Calculated properties

| Compound | Case | Theory | Remark | +6/+5 CTL referenced to the VBM of amorphous InGaZnO4 [eV] |
|---|---|---|---|---|
| C on O's site near the interface of amorphous SiO2 on amorphous InGaZnO4 (model 2) | 3.4 Å into the amorphous InGaZnO4 from interface 2 | HISS | one site in one model; one charge is only metastable; the glass itself may hold the carrier; the defect moves or rebonds away from this site; includes a wider rearrangement of the stack; an unsure charge correction; its depth differs with its charge; the same calculation in HSE06 missed its lab check | 3.73 |